First-principles data

- Sn3Ge7Si6 (Cm), neutral Sn vacancy (site 3 of 3), 32-atom cell: EV93 density of states within about 0.4 eV of the Fermi level 0.131 states/eV per atom
- Sc3Fe2Co7 (No. 166), Os incorporated on the Fe sublattice, site fraction 1/6: MACE-MPA-0 (machine-learned potential) substitution energy 0.44 eV
- Ba2AuSe (No. 63), (001) facet, 11.8 Å thick film: PET-OMAD-S (machine-learned potential) surface energy 0.52 J/m²
- VRu3 (Pm-3m), (111) surface, 10.8 Å film: HSE06 calculated band gap 0.00 eV
- BaPt2Sb2 (No. 12), (110) facet, 9.5 Å thick film: vdW-DF2 work function 4.04 eV
- TiPtS3Se (P3m1), Sb substituting for S (site 3 of 3), 1 in 12: rVV10 density of states within about 0.4 eV of the Fermi level 0.329 states/eV per atom
- ordered Ga0.875Al0.125Sb (No. 25), neutral Ga vacancy (site 3 of 5), 32-atom supercell, referenced to the pure elements: r2SCAN formation energy 2.42 eV
- La2SnO (No. 129), (001) facet, 9.2 Å thick film: PBEsol work function 3.25 eV
- In5NAs2Sb2 (Cm): PBEsol density of states within about 0.4 eV of the Fermi level 0.131 states/eV per atom
- Ta3NbO10 (P1), neutral Ta vacancy (site 1 of 3), 28-atom cell, from the pure elements: LDA (remark: doubtful: it includes the strain energy of another functional's geometry) formation energy 14.13 eV
- ordered In0.5Ga0.5P0.75As0.25 (No. 6), neutral Ga-on-P antisite (site 3 of 6), 32-atom simulation cell: LDA (remark: doubtful) net spin moment of the cell 0.003 μB
- ordered Ta0.25Nb0.75As0.5P0.5 (No. 5), S incorporated on the As sublattice (site 2 of 2), site fraction 1/8: vdW-DF3-opt2 density of states within about 0.4 eV of the Fermi level 0.281 states/eV per atom